When a Cl atom (in CH3AlCl; bonded to Al) of reacted AlMe2Cl (split into CH3AlCl2 (with Cl from the slab, on Cl) and CH3 (on Si)) on SiO2(101) (α-cristobalite, 4.9 Cl nm⁻²) (areal coverage of 0.61 per square nanometer) is calculated with r2SCAN+rVV10 (remark: other products may be lower), the bond length d(Cl-Al) is 2.10 Å and the Δz above the uppermost heavy atom of the adsorbate-free surface is 3.2 Å.
We ran r2SCAN+rVV10 on a Cl atom (bonded to Al of the surface; accepting an H bond from O) of reacted HCl (split into Cl (on Al) and H (on O)) on clean α-Al2O3(1-102) slab (areal coverage of 0.82 per square nanometer) (remark: other products may be lower) and found that its r(Cl_ads–Al_surf) is 2.23 Å, its accepted H-bond length (H···acceptor, O donor) is 2.05 Å and its Δz above the uppermost heavy atom of the adsorbate-free surface is 1.9 Å.